First-principles data

DFT-r2SCAN gives Cr<sub>3</sub>As<sub>2</sub>O<sub>8</sub> in P-1 (remark: not the ground state; doubtful: two programs disagree under PBEsol) a largest spin moment on one atom of 3.261 μB.
In experiments on Cd0.75Hg0.25Te (alloy, F-43m), the optical gap is 1.15 eV (film, electrodeposited as x = 0.72, annealed at 300 C with Hg loss, optical absorption). GW (G0W0 from HSE06) gives Cd<sub>3</sub>HgTe<sub>4</sub> in Pmm2 a calculated smallest direct gap of 1.171 eV.
HISS gives C6H10Cl4N4Pd in P-1 a calculated band gap of 4.40 eV.
HSEsol predicts that MgCu4Sn-type MgLuNi<sub>4</sub> has a density of states within about 0.2 eV of the Fermi level of 0.379 states/eV per atom.